Computed values

Within PET-MAD-S 1.6+D3(BJ) (machine-learned potential), a 2D sheet of BiSbSe2Te (two layers, parallel, Se over Te) is found to have a binding energy of the two layers of 0.349 J/m².